HfGaSb (P4/nmm) by DFT-r2SCAN → DOS near EF (about ±0.4 eV) 0.676 states/eV per atom, highest Gamma-point phonon wavenumber of the calculated cell 179.1 cm^-1
WAl (Pm-3m) by r2SCAN+D3(BJ)-ATM → DOS near EF (about ±0.4 eV) 1.061 states/eV per atom, direction-averaged ωp 7.806 eV, mean ρ0 × λ over crystal directions 5.041 10⁻¹⁶ Ω m², relative energy E_rel (reference: P4/nmm structure) 480.5 meV atom⁻¹
Nb₄PdIn (P2/m) by BEEF-vdW → DOS near EF (about ±0.4 eV) 0.748 states/eV per atom
Zn₂Ge (Fm-3m) by WC → DOS near EF (about ±0.4 eV) 0.249 states/eV per atom
GeP₂ (Pa-3), at 4 GPa by LDA+SOC → DOS near EF (about ±0.4 eV) 0.242 states/eV per atom
YFeOSe₂ (C2/m) by AM05 → DOS near EF (about ±0.4 eV) 0.765 states/eV per atom, electron spin polarization in an energy window around EF -67.93 %, largest local spin magnetic moment μ_spin 1.566 Bohr magnetons
Ta₂Nb₃HfC₆ (P3m1), on the lattice of Ta2Nb3VC6 by v2-sregTM → DOS near EF (about ±0.4 eV) 0.306 states/eV per atom
MoRuIrSi3 (Pmm2) by DFT-PBEsol → DOS near EF (about ±0.4 eV) 0.468 states/eV per atom, highest Gamma-point phonon wavenumber of the calculated cell 366.1 cm^-1
Sc4As3Te (Cmmm) by MS1 → DOS near EF (about ±0.4 eV) 0.283 states/eV per atom
Cs₂RbZn₃H₉ (R-3m) by DFT-PBEsol → DOS near EF (about ±0.4 eV) 0.070 states/eV per atom, isotropic shear modulus μ (Hill approximation) 18.69 GPa, Young's modulus (Voigt–Reuss–Hill average) 47.33 GPa, elastic modulus C11 61.97 GPa, elastic modulus C12 24.35 GPa, elastic modulus C13 9.79 GPa
La₃YAl₈ (P3m1) by AM05 → DOS near EF (about ±0.4 eV) 0.613 states/eV per atom
CrSn₂ (I4/mmm) by DFT-PBEsol (remark: doubtful: it relaxed to a cell whose proportions differ from the given one's by over 8%) → DOS near EF (about ±0.4 eV) 0.614 states/eV per atom